Simulation summary

When Sn2VSe5S [Cm, #8] is calculated with MS-PBEl (remark: doubtful: it includes the strain energy of another functional's geometry), the heat of formation is -0.39 eV atom⁻¹.
When Nb4MoIr3 [I4/mmm, #139] is calculated with DFT-PBEsol, the heat of formation is -0.27 eV atom⁻¹.